Calculated properties

When hexagonal Ge3 K1 O9 Ta1 [P-6c2] is calculated with DFT-r2SCAN, the E_hull is 12 meV atom⁻¹, the energy of cohesion is 5.49 eV atom⁻¹, the density is 4.47 g/cc and the heat of formation with spin-orbit effects included is -2.205 eV atom⁻¹. When trigonal Ba3 Hf2 O9 Zr1 [P-3m1] is calculated with DFT-r2SCAN, the E_hull is 0.0 meV atom⁻¹, the energy of cohesion is 6.97 eV atom⁻¹, the density is 7.58 g/cc and the heat of formation with spin-orbit effects included is -3.633 eV atom⁻¹.